Fe6PtPd (Fm-3m), +1.5% uniaxial strain along [001]; PBEsol+DMFT; largest lasting moment of a d shell in the paramagnet 2.071 μB; largest instantaneous moment of a d shell 2.528 μB
MoMgF6 (P-31c), -1.6% biaxial strain in the (0001) plane; PBEsol+DMFT; largest lasting moment of a d shell in the paramagnet 1.893 μB; largest instantaneous moment of a d shell 2.109 μB
Co2Fe3 (P-3m1), -4.5% biaxial strain in the (0001) plane, other dimensions held; PBEsol+DMFT; largest lasting moment of a d shell in the paramagnet 2.080 μB; largest instantaneous moment of a d shell 2.466 μB
Co4RuIrSc2C2 (I4/mmm); PBEsol+DMFT; largest lasting moment of a d shell in the paramagnet 0.333 μB; largest instantaneous moment of a d shell 1.482 μB; mass enhancement of the quasiparticles 1.688
CoIrTi6 (I4/mmm); PBEsol+DMFT; largest lasting moment of a d shell in the paramagnet 0.586 μB; largest instantaneous moment of a d shell 1.673 μB; mass enhancement of the quasiparticles 1.424
CoMn4Nb (F-43m); PBEsol+DMFT; largest lasting moment of a d shell in the paramagnet 0.452 μB; largest instantaneous moment of a d shell 2.037 μB; mass enhancement of the quasiparticles 1.641
Al4SnFe7 (P-3m1); PBEsol+DMFT; largest lasting moment of a d shell in the paramagnet 1.459 μB; largest instantaneous moment of a d shell 2.162 μB; mass enhancement of the quasiparticles 3.390
AuRuF6 (R-3m); PBEsol+DMFT; largest lasting moment of a d shell in the paramagnet 2.699 μB; largest instantaneous moment of a d shell 2.899 μB
bcc Fe (Im-3m), +1% biaxial strain in the (110) plane; PBEsol+DMFT; largest lasting moment of a d shell in the paramagnet 1.678 μB; largest instantaneous moment of a d shell 2.294 μB
CuCo9WTi (R3m); PBEsol+DMFT; largest lasting moment of a d shell in the paramagnet 0.704 μB; largest instantaneous moment of a d shell 1.611 μB; mass enhancement of the quasiparticles 1.951
NbTi2Te4 (C2/m), +2.25% biaxial strain in the (001) plane, other dimensions held; PBEsol+DMFT; largest lasting moment of a d shell in the paramagnet 0.776 μB; largest instantaneous moment of a d shell 1.901 μB; mass enhancement of the quasiparticles 1.731
MnLu6As2 (P-62m), on the lattice of Sc6MnAs2; PBEsol+DMFT; largest lasting moment of a d shell in the paramagnet 0.268 μB; largest instantaneous moment of a d shell 2.040 μB; mass enhancement of the quasiparticles 1.077
ThCr2Si2-type BaPd2As2 (I4/mmm), at 4.5 GPa; PBEsol+DMFT; largest lasting moment of a d shell in the paramagnet 0.024 μB; largest instantaneous moment of a d shell 0.702 μB; mass enhancement of the quasiparticles 1.021
tetragonal CuSrO2, -0.75% uniaxial strain along [001]; PBEsol+DMFT; largest lasting moment of a d shell in the paramagnet 0.166 μB; largest instantaneous moment of a d shell 0.751 μB; mass enhancement of the quasiparticles 1.611
AgPt2PdO6 (Cmmm), +0.8% biaxial strain in the (001) plane; PBEsol+DMFT; largest lasting moment of a d shell in the paramagnet 0.003 μB; largest instantaneous moment of a d shell 0.844 μB; mass enhancement of the quasiparticles 1.000
NiPdYBaO5 (P4mm); PBEsol+DMFT; largest lasting moment of a d shell in the paramagnet 0.914 μB; largest instantaneous moment of a d shell 1.523 μB; mass enhancement of the quasiparticles 3.307